Calculated properties

H at the [1-100](11-22) STGB in hcp Ru (tilt axis [1-100], boundary plane (11-22)), interstitial site of lowest energy, 1 impurity atom per 0.95 nm² / r²SCAN (remark: this method missed its lab check) / energy change on moving the solute from an interstitial site in bulk Ru to the segregation site -0.10 eV